gaseous SiCl2Br2, name: dibromodichlorosilane by ωB97M-V//ωB97X-D3(BJ) => Br 4p character of the excess-electron orbital in the relaxed anion 40 %, Si 3s character of the excess-electron orbital in the relaxed anion 29 %, Si 3p character of the excess-electron orbital in the relaxed anion 17 %, Cl 3p character of the excess-electron orbital in the relaxed anion 8 %, root-mean-square orbital radius r_rms of the excess electron (relaxed anion) 2.3 Å
gaseous CoOBr2, name: dibromooxocobalt by ωB97M-V//ωB97X-D3(BJ) => Br 4p character of the excess-electron orbital in the relaxed anion 68 %, Co 3d character of the excess-electron orbital in the relaxed anion 21 %, O 2p character of the excess-electron orbital in the relaxed anion 11 %, root-mean-square orbital radius r_rms of the excess electron (relaxed anion) 2.2 Å
gaseous SOBr, name: bromooxosulfur by ωB97M-V//ωB97X-D3(BJ) (remark: a ground state's spin is unsure) => Br 4p character of the excess-electron orbital in the relaxed anion 94 %, root-mean-square orbital radius r_rms of the excess electron (relaxed anion) 1.5 Å
gaseous SiBr4, name: silicon tetrabromide by ωB97M-V//ωB97X-D3(BJ) => Br 4p character of the excess-electron orbital in the relaxed anion 50 %, Si 3s character of the excess-electron orbital in the relaxed anion 30 %, Si 3p character of the excess-electron orbital in the relaxed anion 15 %, root-mean-square orbital radius r_rms of the excess electron (relaxed anion) 2.4 Å
gaseous AsOBr3, name: tribromooxoarsenic by ωB97M-V//ωB97X-D3(BJ) => Br 4p character of the excess-electron orbital in the relaxed anion 63 %, As 4s character of the excess-electron orbital in the relaxed anion 22 %, O 2p character of the excess-electron orbital in the relaxed anion 7 %, As 4p character of the excess-electron orbital in the relaxed anion 6 %, root-mean-square orbital radius r_rms of the excess electron (relaxed anion) 2.5 Å
gaseous PtBr2(CO)2, name: dibromodicarbonylplatinum by ωB97M-V//ωB97X-D3(BJ) => Br 4p character of the excess-electron orbital in the relaxed anion 33 %, Pt 5d character of the excess-electron orbital in the relaxed anion 30 %, C 2p character of the excess-electron orbital in the relaxed anion 15 %, O 2p character of the excess-electron orbital in the relaxed anion 7 %, C 2s character of the excess-electron orbital in the relaxed anion 7 %, fraction of the relaxed anion's excess-electron orbital outside the occupied free-atom shells 5 %
gaseous BrF, name: bromine monofluoride by ωB97M-V//ωB97X-D3(BJ) => Br 4p character of the excess-electron orbital in the relaxed anion 86 %, F 2p character of the excess-electron orbital in the relaxed anion 11 %, root-mean-square orbital radius r_rms of the excess electron (relaxed anion) 1.5 Å
gaseous OBr2, name: oxygen dibromide by ωB97M-V//ωB97X-D3(BJ) => Br 4p character of the excess-electron orbital in the relaxed anion 90 %, O 2p character of the excess-electron orbital in the relaxed anion 8 %, root-mean-square orbital radius r_rms of the excess electron (relaxed anion) 1.5 Å
gaseous SiClBr2, name: dibromochlorosilyl radical by ωB97M-V//ωB97X-D3(BJ) => Br 4p character of the excess-electron orbital in the relaxed anion 31 %, Si 3s character of the excess-electron orbital in the relaxed anion 29 %, Si 3p character of the excess-electron orbital in the relaxed anion 26 %, Cl 3p character of the excess-electron orbital in the relaxed anion 10 %, root-mean-square orbital radius r_rms of the excess electron (relaxed anion) 2.1 Å
gaseous GeMeBr3, name: tribromo(methyl)germane by ωB97M-V//ωB97X-D3(BJ) => Br 4p character of the excess-electron orbital in the relaxed anion 48 %, Ge 4s character of the excess-electron orbital in the relaxed anion 26 %, Ge 4p character of the excess-electron orbital in the relaxed anion 17 %, C 2p character of the excess-electron orbital in the relaxed anion 4 %, root-mean-square orbital radius r_rms of the excess electron (relaxed anion) 2.4 Å
gaseous CFClBr2, name: dibromochlorofluoromethane by ωB97M-V//ωB97X-D3(BJ) => Br 4p character of the excess-electron orbital in the relaxed anion 46 %, C 2p character of the excess-electron orbital in the relaxed anion 22 %, C 2s character of the excess-electron orbital in the relaxed anion 16 %, Cl 3p character of the excess-electron orbital in the relaxed anion 7 %, fraction of the relaxed anion's excess-electron orbital outside the occupied free-atom shells 4 %, root-mean-square orbital radius r_rms of the excess electron (relaxed anion) 2.1 Å
gaseous SiF2Br2, name: dibromodifluorosilane by ωB97M-V//ωB97X-D3(BJ) => Br 4p character of the excess-electron orbital in the relaxed anion 41 %, Si 3s character of the excess-electron orbital in the relaxed anion 30 %, Si 3p character of the excess-electron orbital in the relaxed anion 18 %, F 2p character of the excess-electron orbital in the relaxed anion 4 %, fraction of the relaxed anion's excess-electron orbital outside the occupied free-atom shells 5 %, root-mean-square orbital radius r_rms of the excess electron (relaxed anion) 2.3 Å
gaseous GeBr4, name: germanium tetrabromide by ωB97M-V//ωB97X-D3(BJ) => Br 4p character of the excess-electron orbital in the relaxed anion 61 %, Ge 4s character of the excess-electron orbital in the relaxed anion 30 %, Ge 4p character of the excess-electron orbital in the relaxed anion 6 %, root-mean-square orbital radius r_rms of the excess electron (relaxed anion) 2.6 Å
gaseous COBr2, name: carbonyl bromide by ωB97M-V//ωB97X-D3(BJ) => Br 4p character of the excess-electron orbital in the relaxed anion 74 %, C 2s character of the excess-electron orbital in the relaxed anion 16 %, C 2p character of the excess-electron orbital in the relaxed anion 6 %, root-mean-square orbital radius r_rms of the excess electron (relaxed anion) 2.0 Å
gaseous SF4Br, name: bromotetrafluorosulfur by ωB97M-V//ωB97X-D3(BJ) => Br 4p character of the excess-electron orbital in the relaxed anion 80 %, F 2p character of the excess-electron orbital in the relaxed anion 8 %, S 3p character of the excess-electron orbital in the relaxed anion 6 %, S 3s character of the excess-electron orbital in the relaxed anion 5 %, root-mean-square orbital radius r_rms of the excess electron (relaxed anion) 1.8 Å